First-principles data

Compound & Symmetry & Case & Method & Remark & Result \\
\hline
Si(nPr)(OMe)3 adsorbed on Si0.5Ge0.5(100)-(2×1), with one H on each dimer atom & - & coverage 0.41 per nm², intact & r2SCAN+rVV10 & one random arrangement of the alloy & closest nonbonded contact between adsorbate Si and surface H 2.97 Å \\
wurtzite-phase AlN(0001) layer between two platinum (111) contacts held at the same potential & - & 12 cation planes in the film, lattice mismatch taken up by straining the fcc platinum, sharp-interface monodomain model & r2SCAN+rVV10 & this method missed its lab check; an electrode reconstructed; includes any change in the interface's bonding & electron barrier change ΔΦ$_n$ upon polarization switching (away from the electrode minus toward it) 0.06 eV; Δφ$_{Bn}$ on switching P from pointing toward the electrode to pointing away from it, scaled to the thick-film limit 0.06 eV; effective electrode screening length (λ$_{eff}$) 0.002 Å \\
Hf-Al compound HfAl & Cmcm & exchange of a host Al atom with a neighboring Al vacancy, 2.62 Å hop along (0, 0.14, 0.5) in fractional coordinates & GGA-PBEsol & not checked against measurements & migration barrier 0.87 eV \\
N3≡Ga• dangling bond near the SiO$_2$/GaN polar-face interfaces & - & 0.7 Å into the GaN from interface 1, the Ga face, (0001), of GaN against SiO2, total charge 0, reaction: among the atoms of Ga• + HCl, a step that breaks O-H and forms Ga-Cl & HSE & one path at one site in one model; an end point may not be fully relaxed; the end is hardly a minimum; the products have a lower arrangement; not checked against measurements & reaction energy 1.00 eV \\
NH/m-ZrO$_2$($\bar{1}$11) (clean surface) & - & not dissociated, surface concentration 0.75E14 cm-2 & rev-vdW-DF2//r2SCAN+rVV10 & not checked against measurements & E$_{ad}$ (negative values indicate attraction to the surface) -2.58 eV \\
isolated neutral Mn–Tl atom pair & - & lowest-energy state found, μ > 0 for Tl(δ+) polarity & scalar-relativistic r2SCAN & - & dipole moment μ at an interatomic distance of 0.3 Å -3.08 D; dipole moment μ at an interatomic distance of 0.35 Å 2.79 D; dipole moment μ at an interatomic distance of 0.4 Å 3.21 D; dipole moment μ at an interatomic distance of 0.45 Å 2.49 D; dipole moment μ at an interatomic distance of 0.5 Å 0.82 D; dipole moment μ at an interatomic distance of 0.6 Å -2.16 D \\
amorphous 2:1:1 indium-gallium-zinc oxide & - & H atom (of a hydroxyl; nearest O at 1.004 and 1.61 Å; its O has In at 2.13 Å (which has 6 O), In at 2.18 Å (6 O), In at 2.51 Å (5 O)) at interstitial H (charge -1; as a hydroxyl; nearest metals In at 2.8 Å, In at 2.8 Å, In at 2.9 Å, In at 3.0 Å and In at 3.1 Å) & HSE06 on r2SCAN geometries & such values missed their lab check, which had only other elements; a learned potential made the glass; it may ionize in a larger cell; metals trap two of the electrons, and in HSE06 such forms are almost never as stable as charge +1; includes a lasting rearrangement of the glass & ²H C_Q 0.186 MHz; η (EFG) 0.05 \\
a-InGaZnO$_4$ cooled at a rate of 3 × 10¹² K/s & - & O atom (of a hydroxyl; neighbours Ga at 1.90 Å (which has 4 O), Ga at 2.03 Å (5 O); H at 0.978 Å; 0.98 Å from the defect) at interstitial H (charge +1; as a hydroxyl; nearest metals Ga at 2.3 Å, Ga at 2.4 Å, In at 2.6 Å, Ga at 3.0 Å and Ga at 3.0 Å) & r²SCAN & not checked against measurements; a learned potential made the glass; without the cell's charged background, about 0.2 eV higher per unit of positive charge; with the core hole its sign may differ & initial-state chemical shift of the O 1s binding energy from its mean in the defect-free film 0.61 eV; initial-state O 1s core-level shift (CLS) from the same atom's binding energy in the pristine structure 1.06 eV \\
RuAl & Pm-3m & free-standing 0.78 nm thick (111) film, 9 atomic layers, both faces Al-terminated, with 6.5 Cl atoms/nm² adsorbed in an ordered layer on the top face & r²SCAN & not checked against measurements & energy of adsorption per chlorine atom from 1/2 Cl$_2$, negative when bound, neglecting zero-point vibrations -2.66 eV \\
clean α-Al$_2$O$_3$(0001) surface with an adsorbed Mo_2 cluster & - & lowest in energy among the flat-lying isomers & r2SCAN+rVV10 & the flat form isn't level & shortest Mo-Mo bond length in the cluster 2.06 Å; shortest distance to a surface O atom 2.18 Å; cluster charge by Bader (QTAIM) partitioning 0.25 e; Hirshfeld net spin population N↑ − N↓ of the cluster 0.4 μ_B; cluster adhesion energy referenced to the unrelaxed gas-phase cluster in its supported shape (positive means bound) 2.62 eV \\
pristine (111) facet of Ag & - & ordered monolayer of the carboxylic acid C9H18O2 (R-COOH → RCOO* + ½ H2, R = octyl), molecules packed at 5.56 per nm², 2 to a cell & rev-vdW-DF2 & this kind of calculation missed its lab check & coating thickness t (highest atom of the surface before coating to highest atom of the monolayer, H ignored) 11.9 Å \\
reaction Ru(PhEt)* → Ru(cyclo[C(CHCH3)CHCHCHCHCH])* + H* on Ru(0001) & - & PhEt: ethylbenzene & harmonic transition-state theory on r2SCAN+rVV10//rev-vdW-DF2 & the same calculation in rev-vdW-DF2 missed its lab check on barriers & log₁₀ of the forward rate constant k$_f$ (s⁻¹) at 200 °C 6.1; log₁₀ of the forward rate constant k$_f$ (s⁻¹) at 300 °C 7.2; log₁₀ of the forward rate constant k$_f$ (s⁻¹) at 400 °C 8.0; log10 of the reverse rate constant in s⁻¹ at 300 °C, per site at unit coverages 0.1 \\
amorphous HfO2 on amorphous Al2O3 & - & O atom (bonded to 3 Al at 1.78 to 2.01 Å and 1 Hf at 2.66 Å; 2.4 Å from the defect's centre; 1.5 Å into the amorphous Al2O3 from the interface) at an O vacancy (charge 0; 0.3 Å into the amorphous Al2O3 from the interface) in a stack & r2SCAN ΔSCF on HSE06 geometries & atoms' shifts narrowly missed their lab check; one small model of the interface; the band offset between the layers probably has the wrong sign & O 1s binding energy shift relative to the average inside the defect-free amorphous HfO$_2$ 1.08 eV \\
non-crystalline Ga-Zn oxide of metal composition Ga:Zn = 1:5 & - & H atom (neighbours Ga at 1.70 Å (which has 3 O), Ga at 1.73 Å (3 O); nearest O at 2.65 and 2.68 Å) at an O vacancy holding one H (charge 0; as H on metal; the missing O was bonded to 2 Ga and 1 Zn; nearest metals Ga at 1.9 Å, Ga at 2.0 Å, Ga at 2.5 Å, Zn at 2.5 Å and Zn at 3.1 Å) & LAK on r2SCAN geometries & a learned potential made the glass; this form is never the stable one in HSE06 & s contribution to the local spin moment in the PAW sphere 0.006 electrons \\
Cu-Al compound CuAl & C2/m & Co$_\text{Cu}$, Cu(4i) site with d$_{NN}$ = 2.38 Å (to Al), cell angle β = 125° & RPBE & not checked against measurements & ΔE$_f$ relative to the most stable Co site (Cu-rich limit set by E$_f$ = 0 for a native defect) 0.00 eV; ΔE$_f$ relative to the most stable Co site (Al-rich limit set by E$_f$ = 0 for a native defect) 0.00 eV; defect formation energy relative to the lowest-energy Co site, with chemical potentials halfway between their extremes 0.00 eV \\
amorphous 1:1:2 indium-gallium-zinc oxide & - & O atom (bonded to 2 Ga and 1 Zn; 2.77 Å from the defect) at an O vacancy (charge 0; the missing O was bonded to 1 Ga and 2 Zn; nearest metals Ga at 1.5 Å, Zn at 1.6 Å, Zn at 2.0 Å, Zn at 3.5 Å and Zn at 3.6 Å) & HSE06 on r2SCAN geometries & such values missed their lab check; a learned potential made the glass & nuclear quadrupole coupling constant C_Q of ¹⁷O 6.20 MHz \\